HSE06 on r2SCAN geometries predicts that an O atom (bonded to 2 Ga and 1 Zn; 2.75 Å from the defect) at interstitial H (charge -1; as a hydroxyl; nearest metals Ga at 2.5 Å, Ga at 2.5 Å, Zn at 2.6 Å, Zn at 3.0 Å and In at 3.3 Å) in am-InGaZnO4 (remark: such values missed their lab check; a learned potential made the glass; it may ionize in a larger cell; metals trap two of the electrons, and in HSE06 such forms are almost never as stable as charge +1; includes a lasting rearrangement of the glass) has a ¹⁷O quadrupolar coupling constant C_Q of 6.04 MHz.